Tl4Ni3PdO14 (R-3m), temperature: 300 by Boltzmann equation in r²SCAN+U => mean lattice thermal conductivity at 300 K by the Boltzmann equation in r2SCAN+U 4.44 W/(m K), lattice thermal conductivity in its worst direction at 300 K by the Boltzmann equation in r2SCAN+U 4.39 W/(m K), ratio of the best direction's lattice thermal conductivity to the worst's at 300 K by the Boltzmann equation in r2SCAN+U 1.04, mean width of the phonons, as a share of their frequency, at 300 K by the Boltzmann equation in r2SCAN+U 1.90 %, share of the lattice thermal conductivity that is tunnelling between modes at 300 K by the Boltzmann equation in r2SCAN+U 11.45 %
WCuBa2O6 (I4/mmm), temperature: 300 by Boltzmann equation in r²SCAN+U (remark: without scattering by spins) => mean lattice thermal conductivity at 300 K by the Boltzmann equation in r2SCAN+U 5.04 W/(m K), lattice thermal conductivity in r2SCAN+U at 300 K in the worst direction 3.35 W/(m K), ratio of the lattice thermal conductivity in r2SCAN+U at 300 K in the best direction to that in the worst 1.8
TiMn2O6 (P-31m), temperature: 300 by Boltzmann equation in r²SCAN+U (remark: without scattering by spins) => mean lattice thermal conductivity at 300 K by the Boltzmann equation in r2SCAN+U 16.02 W/(m K), lattice thermal conductivity in its worst direction at 300 K by the Boltzmann equation in r2SCAN+U 14.35 W/(m K), ratio of the best direction's lattice thermal conductivity to the worst's at 300 K by the Boltzmann equation in r2SCAN+U 1.17
V2CaO5 (Pmmn), temperature: 300 by Boltzmann equation in r²SCAN+U (remark: without scattering by spins) => mean lattice thermal conductivity at 300 K by the Boltzmann equation in r2SCAN+U 6.36 W/(m K), lattice thermal conductivity in r2SCAN+U at 300 K in the worst direction 4.29 W/(m K), ratio of the lattice thermal conductivity in r2SCAN+U at 300 K in the best direction to that in the worst 1.9
CuKO2 (Cmcm), temperature: 300 by Boltzmann equation in r²SCAN+U => mean lattice thermal conductivity at 300 K by the Boltzmann equation in r2SCAN+U 6.30 W/(m K), lattice thermal conductivity in r2SCAN+U at 300 K in the worst direction 2.10 W/(m K), ratio of the lattice thermal conductivity in r2SCAN+U at 300 K in the best direction to that in the worst 6.4, mean width of the phonons, as a share of their frequency, in r2SCAN+U at 300 K 2.5 %, share of the lattice thermal conductivity that is tunnelling between modes at 300 K by the Boltzmann equation in r2SCAN+U 4.05 %
2H-YCuO2 (P63/mmc), temperature: 300 by Boltzmann equation in r²SCAN+U => mean lattice thermal conductivity at 300 K by the Boltzmann equation in r2SCAN+U 22.46 W/(m K), lattice thermal conductivity in r2SCAN+U at 300 K in the worst direction 19.6 W/(m K), ratio of the best direction's lattice thermal conductivity to the worst's at 300 K by the Boltzmann equation in r2SCAN+U 1.44, mean width of the phonons, as a share of their frequency, at 300 K by the Boltzmann equation in r2SCAN+U 1.56 %, share of the lattice thermal conductivity that is tunnelling between modes at 300 K by the Boltzmann equation in r2SCAN+U 0.69 %
Pt3ZnO7 (Pmn21), temperature: 300 by Boltzmann equation in r²SCAN+U => mean lattice thermal conductivity at 300 K by the Boltzmann equation in r2SCAN+U 31.82 W/(m K), lattice thermal conductivity in its worst direction at 300 K by the Boltzmann equation in r2SCAN+U 11.70 W/(m K), ratio of the best direction's lattice thermal conductivity to the worst's at 300 K by the Boltzmann equation in r2SCAN+U 5.13, mean width of the phonons, as a share of their frequency, at 300 K by the Boltzmann equation in r2SCAN+U 0.60 %, share of the lattice thermal conductivity that is tunnelling between modes at 300 K by the Boltzmann equation in r2SCAN+U 1.00 %
W2GaZn2Pb2AgO12 (I41/acd), temperature: 300 by Boltzmann equation in r²SCAN+U => mean lattice thermal conductivity at 300 K by the Boltzmann equation in r2SCAN+U 1.15 W/(m K), lattice thermal conductivity in its worst direction at 300 K by the Boltzmann equation in r2SCAN+U 1.12 W/(m K), ratio of the best direction's lattice thermal conductivity to the worst's at 300 K by the Boltzmann equation in r2SCAN+U 1.04, mean width of the phonons, as a share of their frequency, in r2SCAN+U at 300 K 5.5 %, share of the lattice thermal conductivity that is tunnelling between modes in r2SCAN+U at 300 K 60 %